First-principles data

We ran SevenNet-l3i5 (machine-learned potential) on AuBiF6 in Fm-3m and found that its average volume per atom is 20.9 Å³ per atom.
We ran SevenNet-l3i5 (machine-learned potential) on Ga$_3$Rh$_2$RuSc$_3$ in P$\bar{6}$2m and found that its average volume per atom is 16.6 Å³ per atom.
We ran MACE-MPA-0 (machine-learned potential) on Hf2MoPb in P4/mmm and found that its average volume per atom is 20.7 Å³ per atom.
We ran r2SCAN meta-GGA on C$_3$HfTa$_2$V in R3m ((0001) biaxial strain, ε = +2%) and found that its average volume per atom is 12.5 Å³ per atom.